Computed values

W2Mo3Si3 (Ibam), (121) surface; DFT (r2SCAN); surface energy per unit area: 2.49 J m-2
chalcopyrite ZnSnP2 (I-42d), (001) surface; r2SCAN+rVV10 (remark: may be polar); surface energy per unit area: 1.20 J m-2
Ag$_2$Au$_2$In (22$\bar{1}$) (C2/c); DFT (r2SCAN); surface energy per unit area: 0.84 J m-2
CaZn$_{11}$ (112) (I4$_1$/amd); DFT (r2SCAN); surface energy per unit area: 1.18 J m-2
Ca$_5$Bi$_6$O$_8$Cl$_{12}$ (114) (Immm); DFT (r2SCAN); surface energy per unit area: 0.54 J m-2
Cu$_{23}$Ag$_{17}$ (010) (P1); DFT (r2SCAN); surface energy per unit area: 1.14 J m-2
CsIOF$_4$ (111) (Pnma); r2SCAN+rVV10; surface energy per unit area: 0.21 J m-2
Sr$_2$SiS$_4$ (101) (P2$_1$); DFT (r2SCAN); surface energy per unit area: 0.42 J m-2
Na2ZnPtO4 (P2/c), (100) surface; DFT (r2SCAN); surface energy per unit area: 1.17 J m-2
ordered Sn$_{0.25}$Ge$_{0.75}$ (113) (P$\bar{4}$m2); DFT (r2SCAN); surface energy per unit area: 0.88 J m-2
HgGeS (001) (Pmmn); r2SCAN+rVV10; surface energy per unit area: 0.26 J m-2
B2 ScAl (Pm-3m), (310) surface; r2SCAN+rVV10; surface energy per unit area: 1.71 J m-2